First-principles data

At the r2SCAN level, tetragonal Ru-Ni-Cu compound RuNiCu in I4mm shows an electrical resistivity at 300 K of 19 uOhm cm.
According to HSE06, hexagonal Zr-Pt-Ga compound ZrPt2Ga in P6_3/mmc has a ΔE_f of -1.2 eV/atom.
According to PET-OMat-S (machine-learned potential), InGa2Al3P6 in P3m1 has a ΔE_f of -0.5 eV/atom.
According to PBEsol, rhombohedral nickel zirconium fluoride NiZrF6 in R-3 (remark: without LO-TO splitting) has a highest-frequency Γ mode without LO–TO splitting of 656 cm^-1.